Simulation summary

Q: What does DD-RSH-CAM give for an interstitial ruthenium atom in hafnium oxide (P4₂/nmc) (remark: this charge state isn't settled)?
A: The shortest Ru–O separation, defect charge +6 is 1.81 Å, the shortest Ru–O separation, defect charge +5 is 1.88 Å, the shortest Ru–O separation, defect charge +3 is 1.97 Å, the shortest Ru–O separation, defect charge +2 is 2.02 Å, the shortest Ru–O separation, defect charge 0 is 2.02 Å and the shortest Ru–O separation, defect charge -1 is 2.11 Å.

Task: estimate the a mean-field microkinetic model on optB88-vdW//rev-vdW-DF2 (worse than guessing on published processes) result for the MoO₂Br₂/NH₃ thermal ALD process for Mo on Mo(321) (doses: 10 Pa for 2 s then 100 Pa for 10 s, with 5 s purges) (remark: this model missed its lab check; every site acts as a step edge in the model; saturation is unsure, as dense layers rebuild the surface; no growth of Mo, with solid MoN favoured; that may be false, as this functional puts deposition too far uphill; not yet steady).
Answer: net growth per cycle (GPC) of Mo at 200 °C 0.0069 atoms/nm²

Q: What does PBE0-D3(BJ)//ωB97X-D3(BJ) give for the gas-phase dissociative electron attachment e⁻ + Mo(NtBu)Cl2 → MoCl2 + NtBu⁻ (remark: not checked against measurements)?
A: The thermochemical threshold at 0 K is 4.58 eV.

Task: estimate the transition-state theory on rev-vdW-DF2//r2SCAN+rVV10 result for the reaction O-H* + Hf(NMe2)4 → O-Hf(NMe2)3* + HNMe2 (Hf(NMe2)4 = tetrakis(dimethylamido)hafnium) at a full inhibitor layer of butylphosphonic acid (bound by BuPO3H2 + OH* → PC4H10O3* + H2O; 3.4 per nm²), less one molecule per cell, on amorphous SiO₂ film surface with an areal OH density of 4.1/nm² (1.45 nm² slab cell, gas phase at 10 Pa) (remark: not checked against measurements; a higher saddle may lie on the way; an unconfirmed saddle; one patch of a glass that a learned potential made; the slab has a lower form; with estimated vibrations).
Answer: log10 k_fwd (k_fwd in s⁻¹, adsorbed reactant) at 250 °C 7.3

Q: What does r2SCAN give for Co-doped polar orthorhombic ZrO₂ (Pca2₁) with Co on 6.25% of cation sites and charge-compensating vacancies on 3.12% of O sites (stress-free, one Zr₃₀Co₂O₆₂ SQS, homogeneous ferroelectric reversal along the tetragonal-mediated path) (remark: not checked against measurements; probably an upper bound)?
A: The transition-state energy for polarization switching, relative to the initial polar state is 24.1 meV per formula unit.

Task: estimate the r2SCAN + transition-state theory result for V_O defect in amorphous In-Ga oxide, In/Ga = 1/1 (average over samples) (remark: a learned potential made the glass; not checked against measurements).
Answer: effective activation energy of defect diffusion, charge state +2, 100 to 400 °C 1.35 eV

Q: What does RPBE give for interstitial N in Al2Lu (Fd-3m) (remark: not checked against measurements)?
A: The formation energy above that of the most favorable N site, at the Al-rich extreme where the formation energy of a native defect falls to zero is 0.00 eV, the formation energy above that of the most favorable N site, at the Lu-rich extreme where the formation energy of a native defect falls to zero is 0.00 eV and the formation energy above that of the most favorable N site, for chemical potentials at the middle of their allowed range is 0.00 eV.

Q: What does scalar-relativistic ωB97M-V give for an isolated neutral Ge–Br atom pair (lowest state found, head-on (180° c.m. scattering), c.m. energies) (remark: not checked against measurements)?
A: The closest-approach distance at 1000 eV is 0.603 Å and the closest-approach distance at 3000 eV is 0.4189 Å.

Q: What does ωB97M-V/C-PCM//B3LYP-D4 give for the acidic hydrolysis of Si(OSiH₃)₂(NH₂)-OSiH₃ (a SiON cluster model) at the Si-O bond by H₃O⁺ in aqueous solution (microsolvated by 3 extra waters, 1 mol/L etchant, associative route) (remark: this method missed its lab check; in ωB97M-V/SMD it lies below a neighboring minimum, so is no barrier from that side)?
A: The free energy of the H-transfer transition state TS3 relative to the isolated reactants at 25 °C is 15.1 kJ/mol.

Task: estimate the transition-state theory on rev-vdW-DF2//r2SCAN+rVV10 result for the reaction AsH3(g) → AsH2* + H* (dissociative adsorption) at the two atoms of one dimer (bare Si and bare Si) on clean Si₀.₅Ge₀.₅(001)-(2×1) strained to Si (−2.0%) (2.36 nm² supercell) (remark: r2SCAN+rVV10 missed its lab check on barriers; one random arrangement of the alloy).
Answer: log10(k/s⁻¹) from the adsorbed state at 800 °C 9.4 and log10(k/s⁻¹) from the adsorbed state at 1000 °C 9.9

Task: estimate the RPBE//rev-vdW-DF2 result for an adlayer of atomic Al on Rh(211) (1.07 nm² cell) (remark: not checked against measurements; lies above a mixture of thinner and denser layers in rev-vdW-DF2).
Answer: E_form per adsorbate (mean, 9.4 nm⁻², μ_Al = bulk Al) -1.50 eV, E_form per adsorbate (mean, 12.2 nm⁻², μ_Al = bulk Al) -1.31 eV and E_form per adsorbate (mean, 13.1 nm⁻², μ_Al = bulk Al) -1.22 eV

Task: estimate the ωB97X-D3(BJ) result for gaseous Si(OCH3)2(CH2CH2CH3)(OSiH2OSiH2OSiH2OSiH2OCH3).
Answer: μ 1.14 D